| crystal | symmetry | theory | average distance d_avg from Ta to the 3 nearest atoms [Å] | average distance d_avg from W to the 3 nearest atoms [Å] |
|---|---|---|---|---|
| Ta5WNb2C6 | Pm | DFT (PBEsol) | 2.167 | 2.206 |